Simulation summary

crystal & system & method & force pulling the SiCl back (at 9.72 fs) [eV/Å] & force pulling the SiCl back (at 20.19 fs) [eV/Å] & force pulling the SiCl back (at 33.85 fs) [eV/Å] & force pulling the SiCl back (at 50.62 fs) [eV/Å] & force pulling the SiCl back (at 69.29 fs) [eV/Å] & force pulling the SiCl back (at 91.66 fs) [eV/Å] \\
\hline
Si(100)-(2×1), with one H on each dimer atom, then modified (H replaced by Cl: 6.8 per nm²) & recoil ejection of SiCl from the surface, kick along the outward normal to the group SiCl as a whole, which has 3 Si-Si bonds to the surface and whose Si lies 1.94 Å below the highest atom, 1.18 nm² cell at 0 K, one trajectory after a recoil of 9.526 eV & r2SCAN molecular dynamics & 3.42 & 4.70 & 3.86 & 1.80 & 1.46 & 1.03 \\